DFT results

When rhombohedral TlRhTe2 (No. 166) is calculated with r2SCAN, intrinsic part, bands filled at 300 K, the r2SCAN spin Hall conductivity with spin polarization parallel to the spin current is 43 ħ/e S/cm and the r2SCAN SHC is 134 ħ/e S/cm.